Compound & Space group & System & Functional & Remark & Result \\
\hline
chalcopyrite CuGaTe2 & I-42d & +0.75% uniaxial strain along [001] & r2SCAN & - & lowest optical phonon at the zone centre (negative if imaginary) 59.96 cm⁻¹ \\
AlIn3NP2As & Pm & - & HSE06 & doubtful: it includes the strain energy of another functional's geometry & energy of mixing from Al4NP2As and In4NP2As in the Pm structure 69.56 meV/atom \\
AgScS2 & P-4m2, no. 115 & - & CAM-B3LYP & - & calculated band gap 5.64 eV \\
LiO8 & Cm, no. 8 & sheared by +3% between the [010] and [100] axes & r²SCAN+D3(BJ) & - & calculated band gap 0.00 eV \\
In7Pb2 & P-31m, no. 162 & - & HSE06 & - & formation energy 0.00 eV/atom \\
ZnYSn2 & P4/mmm & - & HSE06 & - & elastic constant C44 21.84 GPa; Poisson's ratio (Hill average) 0.342; longitudinal speed of sound in a polycrystal 3.698 km/s; transverse speed of sound in a polycrystal 1.814 km/s; elastic Debye temperature 212.7 K \\
MgCdGe2P3As & P1, no. 1 & - & HISS & - & longitudinal speed of sound in a polycrystal 5.575 km/s; transverse speed of sound in a polycrystal 3.092 km/s; elastic Debye temperature 363.1 K \\
Rb2BiSbO4 & C2, no. 5 & - & PBEsol+D3(BJ) & - & mean electronic relative permittivity 3.847; long-wavelength refractive index (mean over directions) 1.961 \\
ordered GaP0.75Sb0.25 & P-43m, no. 215 & - & SOGGA11-X & - & calculated smallest direct gap 2.747 eV \\
Cs5F4I & C2/m, no. 12 & - & PET-MAD-S 1.6 (machine-learned potential) & - & formation energy -2.64 eV/atom \\
Cu2CaGeTe4 & I-42m, no. 121 & (100) plane strained biaxially by -0.8% & PBEsol & - & calculated smallest direct gap 0.688 eV \\
W2B3 & Imm2 & - & PET-OMat-S (machine-learned potential) & - & lowest optical phonon at the zone centre (negative if imaginary) 135.0 cm⁻¹ \\
K2AlH5 & P4/mmm, no. 123 & - & HSE06+BSE & - & refractive index at 589 nm with excitons 1.943 \\
Ga4AlSb3As2 & Imm2, no. 44 & - & HSE06 & - & calculated band gap 0.81 eV \\
Y2NbVO8 & I-4, no. 82 & - & PBEsol & - & formation energy -3.19 eV/atom \\
RbNbS3 & Amm2 & - & WC & - & calculated band gap 0.00 eV \\
BeCdHgTe3 & Cm, no. 8 & - & PET-OMAD-S+D3(BJ) (machine-learned potential) & - & shear modulus (Hill average) 17.32 GPa; Young's modulus (Hill average) 46.66 GPa; Poisson's ratio (Hill average) 0.347; longitudinal speed of sound in a polycrystal 3.289 km/s; transverse speed of sound in a polycrystal 1.592 km/s; elastic Debye temperature 174.3 K \\
InAl2PN2 & P3m1 & - & r²SCAN+D4 & - & calculated band gap 0.00 eV \\
VSbO5 & P4/nmm, no. 129 & - & PET-OMat-S+D3(BJ) (machine-learned potential) & - & shear modulus (Hill average) 31.27 GPa; Young's modulus (Hill average) 79.03 GPa; elastic constant C11 176.6 GPa; elastic constant C12 79.53 GPa; elastic constant C13 41.70 GPa; elastic constant C33 33.17 GPa \\
Mg2AgZn2Hg & C2/m, no. 12 & - & PET-MAD-S 1.6 (machine-learned potential) & - & shear modulus (Hill average) 28.26 GPa; Young's modulus (Hill average) 74.92 GPa; highest zone-centre vibration of the computed cell 251.8 cm⁻¹; Poisson's ratio (Hill average) 0.325; longitudinal speed of sound in a polycrystal 3.819 km/s; transverse speed of sound in a polycrystal 1.943 km/s \\
NaFeS3 & R-3, no. 148 & (0001) plane strained biaxially by +1% & PET-MAD-S 1.6 (machine-learned potential) & doubtful: it relaxed to a cell whose proportions differ from the given one's by over 8% & lowest optical phonon at the zone centre (negative if imaginary) 55.43 cm⁻¹ \\
VWIrNi & Pmmm, no. 47 & - & HSE12 & - & density of states within about 0.2 eV of the Fermi level 0.335 states/eV per atom; mean Fermi velocity 7.260 10⁵ m/s \\
MgCuNi2C & P4/mmm, no. 123 & - & r2SCAN & - & elastic constant C33 298.8 GPa; elastic constant C44 47.97 GPa; Poisson's ratio (Hill average) 0.320; longitudinal speed of sound in a polycrystal 6.429 km/s; transverse speed of sound in a polycrystal 3.307 km/s; elastic Debye temperature 493.2 K \\
Rb2KAu3Bi2 & R-3m, no. 166 & pressure: 1 GPa & r2SCAN & - & lowest optical phonon at the zone centre (negative if imaginary) 23.28 cm⁻¹; mean electronic relative permittivity 9.879; long-wavelength refractive index (mean over directions) 3.143 \\